{"formula": "matlockite-type PbFBr", "xc": "SCAN", "electron effective mass [m_e]": 0.46}
{"formula": "Ag5PS4Cl2", "sg": "Amm2", "xc": "DFT (r2SCAN)", "electron effective mass [m_e]": 0.26}
{"formula": "Li2CS3", "sg": "No. 12", "xc": "PBE+D4", "electron effective mass [m_e]": 0.83}
{"formula": "AlNbO4", "sg": "No. 60", "xc": "DFT-PBEsol", "remark": "doubtful", "electron effective mass [m_e]": 0.97}